Calculated properties

thermal ALD of ScSi on Sc/Si-terminated ScSi(010) (axes c < a < b) from ScCp3, then Si2Cl6, then H2, doses: 10 Pa for 2 s then 100 Pa for 10 s then 100 Pa for 10 s, with 5 s purges; a mean-field microkinetic model on RPBE//rev-vdW-DF2 (worse than guessing on published processes) (remark: this model missed its lab check; the model has no silicide that is richer in Si; the precursor already loosens a ligand as it lands; the model has no sink for the precursor's carbon, so any that stays limits growth; some by-products' volatility is assumed; no growth of ScSi, with solid SiC favoured; that may be false, as this functional puts deposition too far uphill); net Sc growth per cycle (200 °C): 0.00 atoms/nm²; net Sc growth per cycle (300 °C): 0.00 atoms/nm²